compound	space group	case	method	result
Na2LiWO3Br3	R3, no. 146	-	DSH	computed minimum vertical band gap 5.074 eV
PbBiSe2F	P4/nmm, no. 129	lattice parameters set to BaBiSe2F values	PBEsol	computed electronic band gap 0.78 eV
Cu2MoCl6	R-3, no. 148	-	r2SCAN+rVV10	electronic DOS in a window of about ±0.2 eV centered on the Fermi energy 0.490 states/eV per atom; near-EF spin polarization 99.95 %; highest spin moment of any atom 2.033 Bohr magnetons
RhNi3	Pmmn	-	MS-B86bl	magnetic moment per atom 0.79 μB/atom
In3Ga4P6As	Cm, no. 8	biaxial ε∥ = -0.75%, (100) plane	r2SCAN	electron effective mass 0.10 m_e
PbCuSeF	P4/nmm, no. 129	-	GW (G₀W₀@HSE06)	computed electronic band gap 1.48 eV
copper manganite	Fd-3m, no. 227	↑↑↓↓ spin order	SOGGA11	magnetic moment per atom 0.00 μB/atom
CoRhAs2	Pmn2_1, no. 31	-	r2SCAN	E_f -0.32 eV per atom